First-principles data

melt-quenched amorphous 69.1SnO2-18.6GeO2-9.3ZnO-3.1Al2O3 (mol%) was studied in r2SCAN+rVV10 (remark: a learned potential made the glass), where its density (d) equals 6.092 g/cm^3, its Young's modulus (Y) equals 120 GPa, its mean cation coordination number equals 5.52, its avg. bond length equals 2.015 angstrom and its formation energy equals -1.79 eV/atom.
Within r2SCAN, a-Co83B12Nb5 (remark: a learned potential made the glass) is found to have a density (d) of 8.609 g/cm^3, a mean coordination number of 12.3, an avg. bond length of 2.466 angstrom and a formation energy of 0.0585 eV/atom.
melt-quenched amorphous As24Ge8Te68 was studied in r2SCAN+rVV10 (remark: a learned potential made the glass), where its density (d) equals 5.394 g/cm^3, its Young's modulus (Y) equals 20.0 GPa, its mean coordination number equals 2.51, its avg. bond length equals 2.685 angstrom and its formation energy equals 0.102 eV/atom.
Within r2SCAN+rVV10, melt-quenched amorphous Ge30Te59Se11 (remark: a learned potential made the glass) is found to have a density (d) of 5.207 g/cm^3, a Young's modulus (Y) of 20.7 GPa, a mean coordination number of 2.66, an avg. bond length of 2.629 angstrom and a formation energy of 0.0188 eV/atom.
melt-quenched amorphous 85.1HfO2-14.9Al2O3 (mol%) was studied in r2SCAN+rVV10 (remark: a learned potential made the glass), where its density (d) equals 8.257 g/cm^3, its Young's modulus (Y) equals 152 GPa, its mean cation coordination number equals 6.03, its avg. bond length equals 2.053 angstrom and its formation energy equals -3.60 eV/atom.
Within r2SCAN+rVV10, amorphous Al60Si40 oxynitride with 31% N (remark: a learned potential made the glass) is found to have a density (d) of 3.014 g/cm^3, a Young's modulus (Y) of 166 GPa, a mean cation coordination number of 4.24, an avg. bond length of 1.777 angstrom and a formation energy of -2.47 eV/atom.
Within r2SCAN+rVV10, amorphous Hf30.1Zr7.5O36.8N25.6 (remark: a learned potential made the glass) is found to have a density (d) of 9.091 g/cm^3, a Young's modulus (Y) of 154 GPa, a mean cation coordination number of 5.92, an avg. bond length of 2.132 angstrom and a formation energy of -2.85 eV/atom.
amorphous Hf73Sr27 oxide was studied in r2SCAN+rVV10 (remark: a learned potential made the glass), where its density (d) equals 8.080 g/cm^3, its Young's modulus (Y) equals 117 GPa, its mean cation coordination number equals 6.40, its avg. bond length equals 2.240 angstrom and its formation energy equals -3.65 eV/atom.
amorphous In57Sn21Zn13Hf9 oxide was studied in r2SCAN+rVV10 (remark: a learned potential made the glass), where its density (d) equals 6.940 g/cm^3, its Young's modulus (Y) equals 116 GPa, its mean cation coordination number equals 5.62, its avg. bond length equals 2.120 angstrom and its formation energy equals -1.95 eV/atom.
melt-quenched amorphous Ge43Te36Se21 was studied in r2SCAN+rVV10 (remark: a learned potential made the glass), where its density (d) equals 5.153 g/cm^3, its Young's modulus (Y) equals 25.5 GPa, its mean coordination number equals 2.85, its avg. bond length equals 2.596 angstrom and its formation energy equals -0.0267 eV/atom.
a-Ti59Zr22Al19 was studied in r2SCAN (remark: a learned potential made the glass), where its density (d) equals 4.837 g/cm^3, its mean coordination number equals 12.1, its avg. bond length equals 2.954 angstrom and its formation energy equals -0.0513 eV/atom.
amorphous Ga15Te77Se8 was studied in r2SCAN+rVV10 (remark: a learned potential made the glass), where its density (d) equals 5.495 g/cm^3, its Young's modulus (Y) equals 21.4 GPa, its mean coordination number equals 2.60, its avg. bond length equals 2.719 angstrom and its formation energy equals -0.0709 eV/atom.
Within r2SCAN, a-Ni70W30 (remark: a learned potential made the glass) is found to have a density (d) of 13.13 g/cm^3, a mean coordination number of 12.3, an avg. bond length of 2.574 angstrom and a formation energy of 0.134 eV/atom.
a-Co76Hf13Zr11 was studied in r2SCAN (remark: a learned potential made the glass), where its density (d) equals 9.691 g/cm^3, its avg. bond length equals 2.660 angstrom and its formation energy equals -0.0590 eV/atom.
Within r2SCAN+rVV10, melt-quenched amorphous Ge37Se42S21 (remark: a learned potential made the glass) is found to have a density (d) of 3.877 g/cm^3, a Young's modulus (Y) of 20.1 GPa, a mean coordination number of 2.72, an avg. bond length of 2.344 angstrom and a formation energy of -0.213 eV/atom.
Within r2SCAN+rVV10, amorphous Zn70In13Ga10Sn7 oxide (remark: a learned potential made the glass) is found to have a density (d) of 5.759 g/cm^3, a Young's modulus (Y) of 95.4 GPa, a mean cation coordination number of 4.43, an avg. bond length of 2.006 angstrom and a formation energy of -1.65 eV/atom.
Within r2SCAN+rVV10, melt-quenched amorphous 60In2O3-40GeO2 (mol%) (remark: a learned potential made the glass) is found to have a density (d) of 6.395 g/cm^3, a Young's modulus (Y) of 104 GPa, a mean cation coordination number of 5.47, an avg. bond length of 2.087 angstrom and a formation energy of -1.80 eV/atom.
Within r2SCAN+rVV10, melt-quenched amorphous 29.2In2O3-54SnO2-16.8Ga2O3 (mol%) (remark: a learned potential made the glass) is found to have a density (d) of 6.481 g/cm^3, a Young's modulus (Y) of 122 GPa, a mean cation coordination number of 5.61, an avg. bond length of 2.077 angstrom and a formation energy of -1.82 eV/atom.
amorphous Hf40Al30Sc17Y13 oxide was studied in r2SCAN+rVV10 (remark: a learned potential made the glass), where its density (d) equals 6.445 g/cm^3, its Young's modulus (Y) equals 138 GPa, its mean cation coordination number equals 5.78, its avg. bond length equals 2.061 angstrom and its formation energy equals -3.62 eV/atom.
Within a learned potential, melt-quenched amorphous As25Ge14Se48.2Te12.8 is found to have a mass per unit volume of 4.343 g/cm^3, an atomic density (N) of 31.40 atoms/nm³ and a mean coordination number of 2.55.
melt-quenched amorphous Ge5Te57Se38 was studied in r2SCAN+rVV10 (remark: a learned potential made the glass), where its density (d) equals 5.204 g/cm^3, its Young's modulus (Y) equals 17.7 GPa, its mean coordination number equals 2.29, its avg. bond length equals 2.635 angstrom and its formation energy equals 0.0633 eV/atom.
melt-quenched amorphous Si0.83Mg0.17O0.732N0.732 was studied in r2SCAN+rVV10 (remark: a learned potential made the glass), where its density (d) equals 2.708 g/cm^3, its Young's modulus (Y) equals 140 GPa, its mean cation coordination number equals 4.07, its avg. bond length equals 1.767 angstrom and its formation energy equals -1.93 eV/atom.
amorphous Ge16In13Te71 was studied in r2SCAN+rVV10 (remark: a learned potential made the glass), where its density (d) equals 5.595 g/cm^3, its Young's modulus (Y) equals 21.9 GPa, its mean coordination number equals 2.85, its avg. bond length equals 2.774 angstrom and its formation energy equals -0.0583 eV/atom.
melt-quenched amorphous 77Y2O3-14.2SiO2-8.8TiO2 (mol%) was studied in r2SCAN+rVV10 (remark: a learned potential made the glass), where its density (d) equals 4.953 g/cm^3, its Young's modulus (Y) equals 114 GPa, its mean cation coordination number equals 6.04, its avg. bond length equals 2.246 angstrom and its formation energy equals -3.75 eV/atom.